{"compound": "Al7BN8", "space_group": "Cm", "system": "Ga on Al's site, an ordered alloy, on the 4b site with 4 N neighbours at a mean 1.90 Å", "method": "DD-RSH-CAM", "(+3/+2) charge transition level above the VBM [eV]": 0.35, "(+3/+2) charge transition level below the CBM [eV]": 5.57, "(+2/0) charge transition level above the VBM [eV]": 1.36, "(+2/0) charge transition level below the CBM [eV]": 4.56}
{"compound": "Rh", "space_group": "Fm-3m", "system": "Cu on Rh's site at the top of the slip by 1/6[11-2] on (111)", "method": "RPBE on r2SCAN geometries", "remark": "not checked against measurements", "E_seg at the site nearest the fault plane, negative for binding [eV]": -0.113}
{"compound": "clean AlN(10-10) surface", "system": "surface Al atom (bonded to 3 N, and to C of the adsorbate; 0.1 Å above the adsorbate-free surface's top heavy atom; one of 2 alike) beside reacted InMe3 (split into CH3In (on N) and 2 × CH3 (on Al)), surface coverage 1.08 nm⁻²", "method": "r2SCAN ΔSCF on r2SCAN+rVV10 geometries", "remark": "its lab check passed, but had no case like this; other products may be lower", "binding energy offset of the aluminum 2p3/2 photoemission peak from the substrate's own peak [eV]": 0.01, "Al 2p3/2 XPS shift due to initial-state effects, measured from the substrate's own peak [eV]": -0.07, "final-state contribution to the Al 2p3/2 core-level shift relative to the substrate peak [eV]": 0.08}
{"compound": "PdIn", "space_group": "Pm-3m, cubic", "system": "(001) surface orientation, [100] transport direction, no grain boundaries, purely diffuse surface scattering", "method": "r2SCAN + a Boltzmann size-effect model", "remark": "not checked against measurements; its bulk resistivity comes from a calculation that missed its lab check", "ρ(295 K) of a square wire, w = h = 5 nm [micro-ohm cm]": 29.5, "ρ(295 K) of a square wire, w = h = 10 nm [micro-ohm cm]": 20.2, "ρ(295 K) of a square wire, w = h = 20 nm [micro-ohm cm]": 15.2}
{"compound": "HfZrO4 (HZO)", "space_group": "P21, monoclinic", "system": "interstitial N, alloy with ordered site occupancies", "method": "DFT-HSE06", "remark": "a lower state may be missing; a further charge may be stable; this method missed its lab check", "maximum stable charge state [e]": 3, "lowest stable charge state [e]": -3}
{"compound": "SiH4* + F* → SiH3* + HF* over Mo(110) at an F precoverage of 7.1 per nm²", "system": "1.12 nm² of surface per periodic cell", "method": "RPBE//rev-vdW-DF2", "remark": "the layer rearranges into a higher form than its reference, and a lower one may exist; an adsorbed state may be short-lived; it may split as it lands; only an estimate, as no saddle converged", "reaction barrier referenced to the separately adsorbed reactants [eV]": 1.28}
{"compound": "isolated Al⁰–Ba⁰ atom pair", "system": "lowest electronic state found, positive when Ba carries the partial positive charge", "method": "scalar-relativistic r2SCAN", "dipole moment at a separation of 0.6 Å [D]": 2.56, "dipole moment at a separation of 0.7 Å [D]": 4.57, "dipole moment at a separation of 0.8 Å [D]": 3.01, "dipole moment at a separation of 0.9 Å [D]": 4.04, "dipole moment at a separation of 1 Å [D]": 4.35, "dipole moment at a separation of 1.1 Å [D]": 5.19}
{"compound": "gas-phase reaction Zn(C2H5)F → ZnHF + C2H4", "method": "transition-state theory on CCSD(T)//PBE0-D3(BJ) with Lindemann falloff", "remark": "the same calculation in ωB97M-V missed its lab check on main-group rates", "common logarithm of the gas-phase rate coefficient in s⁻¹ at 300 °C, N2 pressure 100 Pa": -8.1}
{"compound": "the Ni adatom on Si-terminated MnP-type NiSi(011)", "system": "ideal cut, lowest-energy termination", "method": "DFT-r2SCAN", "remark": "not checked against measurements; uses lower magnetic states in which it wasn't relaxed", "ΔE_f^eff vs. stoichiometric bulk at 300 °C [eV]": 1.13}
{"compound": "gas-phase ion-pair formation e⁻ + FeCp(OH) → FeCp⁺ + OH⁻ + e⁻", "method": "ωB97M-V//ωB97X-D3(BJ)", "remark": "not checked against measurements", "E_th (thermochemical, 0 K) [eV]": 9.41}
{"compound": "few-layer MoS2 (N = 3) in the AbA BaB AbA configuration", "system": "registry given bottom first, anions in caps", "method": "rev-vdW-DF2", "remark": "not checked against measurements", "lattice constant set equal to that of the freestanding monolayer [Å]": 3.163, "interlayer binding energy per unit area per interface [meV/Å²]": 22.74, "electrostatic potential difference (vacuum above minus vacuum below) [mV]": 0.0, "out-of-plane polarization P_2D (positive upward) [pC/m]": 0.000}
{"compound": "Mo5Si3 (pentamolybdenum trisilicide)", "space_group": "I4/mcm, tetragonal", "system": "Si antisite on the Mo site, Mo on Wyckoff site 16k", "method": "PBEsol + dilute-defect thermodynamics", "remark": "not checked against measurements", "low-temperature effective formation energy at exact stoichiometry [eV]": 2.15}
{"compound": "LuRe2", "space_group": "P63/mmc", "system": "r2SCAN structure", "method": "PBEsol + Boltzmann transport with a constant relaxation time", "remark": "the same calculation in r2SCAN missed its lab check on Hall coefficients for a constant mean free path; the mean Hall coefficient's sign depends on the scattering that is assumed", "weak-field ordinary Hall coefficient at 295 K with the magnetic field along the a axis [×10⁻¹⁰ m³/C]": 0.318, "295 K low-field ordinary Hall coefficient (B along c, electrons negative, holes positive) [×10⁻¹⁰ m³/C]": 6.32, "ordinary ⟨R_H⟩ (295 K, B → 0, orientation average) [×10⁻¹⁰ m³/C]": 2.32}
{"compound": "CCCHCC adsorbed on Al-terminated θ-CuAl2(001)", "method": "rev-vdW-DF2", "closest C(ads)–Al(surf) contact [Å]": 2.02, "longest C-C bond length in the adsorbate [Å]": 1.38, "intra-adsorbate C–H bond length [Å]": 1.09}
{"compound": "oxygen interstitial at the Σ75 asymmetric grain boundary (3 -4 0)/(2 -11 10) in face-centered cubic iridium, misorientation angle 52.2°", "system": "rank 2 among 132 sites, lowest MLIP energy first, solute density 0.9 nm⁻²", "method": "DFT-r2SCAN", "remark": "not checked against measurements", "segregation energy vs. lowest-energy bulk site in Ir (E_seg < 0: bound) [eV]": -1.96}
{"compound": "gas-phase reaction Hf(OMe)4(PH3) → Hf(OMe)4 + PH3", "method": "ωB97M(2)//PBE0-D3(BJ)", "remark": "not checked against measurements", "bond dissociation enthalpy (BDE) at 298 K [kJ/mol]": 12.2}
{"compound": "zinc-blende AlP", "space_group": "F-43m", "system": "C on Al's site, with the pure elements as reservoirs", "method": "r2SCAN with HSE06 band edges", "remark": "not checked against measurements", "formation energy for E_F in the middle of the band gap [eV]": 5.05, "most stable charge state with the Fermi level at midgap [e]": 1}
{"compound": "gas-phase dissociation SnMe3(CH2tBu)⁺ → SnMe3 + CH2tBu⁺ (rearranged)", "method": "ωB97M-V//ωB97X-D3(BJ)", "remark": "not checked against measurements", "0 K dissociation energy [eV]": 1.17}
{"compound": "the gas-phase reaction MoCp2 + Si(NH2)4 → MoH(NHSi(NH2)3)Cp2", "system": "second reactant: a molecular model of an amino group; surface modeled: silicon nitride", "method": "PBE0-D3(BJ)//ωB97X-D3(BJ)", "remark": "not checked against measurements", "enthalpy of activation at 298 K (singlet pathway, from separated reactants) [kJ/mol]": 50.0}
{"compound": "N-for-O substitution in amorphous In-Ga oxide with 3 In to every 1 Ga", "system": "O site, originally CN = 3 with r(O–In) = 2.14, 2.19, 2.28 Å", "method": "DD-PBE0", "remark": "a learned potential made the glass; not checked against measurements, and a related check on crystals missed; a single hole may be bound too weakly; one site in one model", "(+1/0) charge transition level below the CBM [eV]": 0.37, "(0/−1) charge transition level below the CBM [eV]": 0.83, "(+1/0) charge transition level above the VBM [eV]": 2.74, "(0/−1) charge transition level above the VBM [eV]": 2.28}
{"compound": "AlH2(acac) adsorbed on the Al/Rh-terminated (110) surface of RhAl", "system": "acac: acetylacetonate", "method": "detailed balance with unit sticking on r2SCAN+rVV10//rev-vdW-DF2", "remark": "the same calculation in rev-vdW-DF2 missed its lab check on binding energies", "log10 k_des(200 °C) in s⁻¹": -21.0, "log10 k_des(300 °C) in s⁻¹": -14.3, "log10 k_des(400 °C) in s⁻¹": -9.6}
{"compound": "diffusion of the As interstitial or interstitialcy along the Σ19 (331)[1-10] symmetric tilt grain boundary in diamond-cubic Si", "system": "q = 0", "method": "DD-PBE0", "remark": "not checked against measurements", "E_m along [1-10] [eV]": 0.58}
{"compound": "O vacancy decorated with 2 F atoms near the amorphous HfO2/amorphous SiO2 interface", "system": "depth in a-HfO2 = 0.3 Å, relative to interface 1", "method": "DFT-HSE06", "remark": "one site in one model; not checked against measurements", "energy released on binding 2 free F atoms at constant charge 0 [eV]": 10.64, "binding energy of 2 F relative to free atoms (positive = bound), with the Fermi level at the conduction band minimum of amorphous HfO2 [eV]": 10.64}
{"compound": "isolated Pd⁰–Ag⁰ atom pair", "system": "lowest electronic state found, interaction energy divided by the bare nuclear Coulomb repulsion", "method": "scalar-relativistic r2SCAN", "remark": "not checked against measurements", "screening function φ(0.35 Å)": 0.0954, "screening function φ(0.4 Å)": 0.0748, "screening function φ(0.45 Å)": 0.0603, "screening function φ(0.5 Å)": 0.0496, "screening function φ(0.6 Å)": 0.0340, "screening function φ(0.7 Å)": 0.0227}
{"compound": "near-interface trivalent silicon (two Si back bonds, one O back bond), HfO2 on Si(001)", "system": "0.4 Å into the Si from interface 1, the upper (001) face of Si against HfO2, total charge +1, reaction: among the atoms of Si-H + H in a bond of the channel, a step that breaks Si-H, Si-O and Si-H and forms Si-Si, Si-H, O-H and Hf-O", "method": "DFT-HSE06", "remark": "one path at one site in one model; not checked against measurements", "ΔE = E_final − E_initial [eV]": 0.79}
{"compound": "amorphous HfO2 and amorphous SiO2 between TiN(001) electrodes with 1.7 more O per nm²", "system": "added F atom (bonded to 1 Si at 1.63 Å and 1 Ti at 2.23 Å with an angle of 158°; 2.1 Å into the amorphous SiO2 from the electrode's outer plane) at F on O's site (2.1 Å into the amorphous SiO2 from the electrode's outer plane) in a stack", "method": "r2SCAN ΔSCF", "remark": "atoms' shifts narrowly missed their lab check; one small model of the interface; the oxide's binding energies are probably too high", "E_B(F 1s) relative to E_F, calibrated to one measured peak [eV]": 687.58}
{"compound": "c-Si (Fd-3m) at a substitutional Al doping level of 2.3×10²⁰ cm⁻³ (atomic fraction 0.463%)", "system": "neutral dopants in a periodic supercell, undoped r2SCAN lattice parameters, without SOC", "method": "DFT-r2SCAN", "remark": "the same calculation in HSE06 missed its lab check", "calculated Δ(E_C − E_V) on doping for the host-like band edges [eV]": -0.033}
{"compound": "amorphous ternary oxide containing indium and zinc in a mole ratio of 1 to 3", "system": "Zn atom (bonded to 4 O at 1.89 to 2.11 Å), pristine structure from quench run 2", "method": "HSE06 on r2SCAN geometries", "remark": "such values missed their lab check; a learned potential made the glass", "⁶⁷Zn quadrupolar coupling constant C_Q [MHz]": 28.1}
{"compound": "wurtzite AlN co-doped with Ca (16.7% of cation sites) and Ti (16.7% of cation sites)", "system": "fully relaxed, single Al32Ca8Ti8N48 SQS", "method": "r2SCAN+rVV10", "crystal density [g cm⁻³]": 3.323, "ω_eff,⊥ of the polar phonons (⊥ c) [cm-1]": 579, "effective polar phonon frequency (∥ c) [cm-1]": 497}
{"compound": "monoclinic hafnium oxide", "space_group": "P21/c, monoclinic", "system": "Li replacing Hf, total magnetic moment 1 μB for q = 0 and 0 μB for q = -1", "method": "HISS", "remark": "such values missed their lab check", "vertical emission energy for recombination of a conduction band electron with the defect in charge state 0 [eV]": 2.84, "vertical excitation energy from the defect level to the CBM, initial charge state -1 [eV]": 6.27}
{"compound": "*CH3N(CH2)CH2O + *O → *CH3N(CH2)CHO + *OH on Cu(111)", "method": "RPBE//rev-vdW-DF2", "remark": "not checked against measurements", "reaction energy with each species adsorbed separately [eV]": -0.93}
{"compound": "Si–Si bond breaking by F⁻ attack on Si(SiH3)2(OH)-SiH3 in water (cluster model for Si)", "system": "associative pathway, 3 additional explicit waters, etchant concentration 1 mol/L", "method": "DLPNO-CCSD(T)/CBS//B3LYP-D4 plus ωB97M-V/SMD solvation", "remark": "this method missed its lab check; the change with temperature is unreliable", "base-10 logarithm of the per-bond Eyring rate in s⁻¹ at 80 °C and an etchant concentration of 1 mol L⁻¹": 0.4}